DFT results

| Formula | Method | Energy from the start [eV] |
|---|---|---|
| GaN: GaN with 2 C added and 1 N removed, structure 938499 | r2SCAN meta-GGA | -0.62 |